Calculations on an O atom (bonded to 2 Ga; 3.35 Å from the defect) at an O vacancy holding one H (charge +1; as H on metal; the missing O was bonded to 3 Ga and 1 Zn; nearest metals Ga at 2.1 Å, Zn at 2.2 Å, Ga at 2.4 Å, Ga at 2.5 Å and Ga at 3.1 Å) in InGaZnO₄ in a low-density amorphous state at 5.53 g/cm³ with LAK on r2SCAN geometries (remark: such values missed their lab check; a learned potential made the glass; the structure isn't a minimum in HSE06) yield a ¹⁷O C_Q of 4.75 MHz.